Crystal  Space group  Method  Volume [Å³/atom]
Co₄Ag₃ intermetallic  R3̄m  EAM (force field)  13.9